Calculated properties

Calculations on the Va_Co–Ag_Co pair in hcp cobalt [P63/mmc] (in the lowest form on its migration path) with DFT-PBEsol yield a local moment on the solute of 0.1 μB and a change in the total moment from the defect of -2.9 μB.
Calculations on Al on Ni's site next to a vacancy of Ni in Ni [Fm-3m] (in the lowest form on its migration path) with DFT-PBEsol yield a local moment on the solute of -0.1 μB and a change in the total moment from the defect of -2.9 μB.
Calculations on the Va_Ag–Ru_Ag pair in face-centered cubic silver (in the lowest form on its migration path) with DFT-r2SCAN yield a local moment on the solute of 1.7 μB and a change in the total moment from the defect of 1.7 μB.
Calculations on the Va_Cu–Co_Cu pair in fcc copper (in the lowest form on its migration path) with DFT-PBEsol yield a local moment on the solute of 1.0 μB and a change in the total moment from the defect of 1.0 μB.